With r2SCAN+rVV10, we obtain for adsorption system of SO2 on hydroxylated ZrO2(-111) (monoclinic phase), 4.5 bridging OH nm^-2 (coverage 0.75 per nm², intact) (remark: a bond of the surface opens) a shortest interfacial O-Zr bond, adsorbate O to substrate Zr of 2.24 Å, a shortest interfacial S-O bond, adsorbate S to substrate O of 1.62 Å and a largest Δr(S–O) upon adsorption of 0.084 Å.